Simulation summary

[LDA] trigonal Mo4S2SeTe5 in No. 156, neutral Mo vacancy (site 1 of 4), 36-atom supercell, referenced to the pure elements (remark: doubtful: it includes the strain energy of another functional's geometry): energy of formation = 3.51 eV